Simulation summary

## a free-standing (001) film of 6 cation layers cut from brookite (Pbca) TiO2, indexed on a 9.2 × 5.4 × 5.1 Å cell, with 2 HF taken up on each face per 50 Å² cell
r2SCAN+rVV10 results
remark: not checked against measurements
cation sublattice layer spacing L1–L2 (L1 at the surface, both faces averaged): 2.572 Å
cation sublattice layer spacing L2–L3 (L1 at the surface, both faces averaged): 2.567 Å
cation sublattice layer spacing L3–L4 (L1 at the surface, both faces averaged): 2.552 Å

## unsupported 3-cation-layer HfO2 (111) slab cleaved from the monoclinic P21/c phase, bare
r2SCAN+rVV10 results
remark: not checked against measurements
cation sublattice layer spacing L1–L2 (L1 at the surface, both faces averaged): 2.802 Å